- a-SiO2 terminated by OH at an areal density of 4.1 nm⁻², band of the Si-O stretch of O bonded to Hf and Si (mixed with the Si-O stretch of OH bonded to Si; antisymmetric Hf-O stretch of O bonded to Hf and Si; the lower in wavenumber of 2 such; one mode per cell) at the reacting site after the step O-H* + O-HfCl3* → (O)2HfCl2* + HCl (earlier: HfCl4 binds at O-H and loses Cl as HCl), 1.5 nm² supercell: rev-vdW-DF2 (remark: one small patch, and a learned potential made the glass; the product may have lower forms) average interatomic distance in the bonds that stretch 1.628 Å